Computed values

| crystal | symmetry | system | theory | remark | result |
|---|---|---|---|---|---|
| GaB3N4 | P-43m | - | PET-OMAD-S (machine-learned potential) | - | polycrystalline longitudinal sound velocity 11.52 km s⁻¹; transverse sound velocity vt of the polycrystalline aggregate 7.032 km s⁻¹; Debye temperature from elastic constants 1201 K |
| KAuH2 | R-3m | - | DFT (PBEsol) | without LO-TO splitting | highest-frequency Γ mode without LO–TO splitting 2077 cm⁻¹ |
| TiV2MoO6 | R3 | (11-20) in-plane biaxial strain of +2.4% | r²SCAN+rVV10 | doubtful | largest local spin magnetic moment μ_spin 1.725 μ_B |
| Mg2NiAg | P4/mmm | - | DFT (PBEsol) | - | c13 75.60 GPa; c33 92.04 GPa; c44 64.69 GPa; direction-averaged ωp 6.899 eV; ħω_p,ab 6.791 eV; Drude ħω_p (c-axis component) 7.109 eV |